DFT results

Compound  Space group  System  Theory  Energy of substitution [eV]
Mg3Y3Ir2Zn intermetallic  P31m, no. 157  La incorporated on the Y sublattice (La_Y), sublattice concentration 1/9  hybrid DFT (HSE06)  0.2